PBEsol ΔSCF on r2SCAN+rVV10 geometries run on bare AlN(10-10), surface Al atom (bonded to 3 N, and to N of the adsorbate; 0.1 Å above the adsorbate-free surface's top heavy atom; Al-N 1.81 to 1.93 Å, Al-adsorbate N 1.93 Å) beside reacted Sn(NMe2)4 (split into C4H12N2Sn (on Al and N), C2H6N (on Al and N) and C2H6N (on Al)), coverage 0.59 per nm² (remark: its lab check passed, but had no case like this; other products may be lower) finished: ΔEB(Al 2p3/2) relative to the substrate line = -0.26 eV
r2SCAN ΔSCF on r2SCAN+rVV10 geometries run on hydroxylated α-Al₂O₃ (0001) facet with bridge-bonded OH at a surface concentration of 15.3/nm², Al atom (bonded to 3 C, and to O of the surface) of intact adsorbed Al2Me6, coverage 0.73 × 10¹⁴ cm⁻² (remark: not checked against measurements; partly dissociated, with a bond stretched by over 18%) finished: core-level Al 2p3/2 binding-energy shift (relative to Al bonded to 4 C in gaseous Al2Me6) = -1.77 eV, initial-state part of the Al 2p3/2 shift (relative to Al bonded to 4 C in gaseous Al2Me6) = -0.98 eV, final-state (screening) part of the Al 2p3/2 shift (relative to Al bonded to 4 C in gaseous Al2Me6) = -0.79 eV